Calculated properties

formula  space group  system  functional  net spin magnetisation per cell [μB]  maximum local spin moment [μB]
Mg3Se2Te  Cc, #9  As on the Te site (As_{Te}), 1 out of 8  DFT (PBEsol)  1  0.356